Calculated properties

Within PBE, Sr2OCl2 (Cmmm) (on the lattice of Sr2OBr2) is found to have an electron effective mass of 0.40 m_0.

Within PBE, Ge2TiSnO6 (P4mm) is found to have an electron effective mass of 0.48 m_0.

monoclinic PbSnBr₂I₂ (Pm, No. 6) (biaxial ε_∥ = +1.6%, (001) plane) was studied in rev-vdW-DF2, where its electron effective mass equals 0.42 m_0.

A sheet of ordered WSe₁.₅S₀.₅ (+3% uniaxial strain along the shortest lattice vector, other dimensions fixed) was studied in GFN1-xTB (tight binding), where its electron effective mass equals 0.42 m_0.

MgHg2ZnSe4 (Pmm2) was studied in PBE (remark: doubtful: the gap is so narrow that the bands may be inverted), where its electron effective mass equals 0.04 m_0.

Within r²SCAN, CdZnSi2O6 (R3) is found to have an electron effective mass of 0.34 m_0.

Within r²SCAN, monoclinic Zr₃Si₃N₈ (C2, No. 5) is found to have an electron effective mass of 0.72 m_0.

ScGe2SbTe5 (P3m1) (-1.6% biaxial strain in the (0001) plane) was studied in rVV10 (remark: doubtful), where its electron effective mass equals 1.02 m_0.

tetragonal YAlN₂ (P4/mmm, No. 123) was studied in LDA (VWN) (remark: doubtful), where its electron effective mass equals 0.10 m_0.

Within WC, tetragonal ordered GeZr₀.₅Ti₀.₅O₃ (P4mm, No. 99) is found to have an electron effective mass of 0.44 m_0.

Within PBE, monoclinic RbFeTe₂ (C2/c, No. 15) (+1.5% (100) biaxial strain, out-of-plane dimension fixed) (remark: doubtful) is found to have an electron effective mass of 2.41 m_0.

tetragonal ordered Ba₀.₅Ca₀.₅HfO₃ (P4/mmm, No. 123) was studied in PBE, where its electron effective mass equals 0.49 m_0.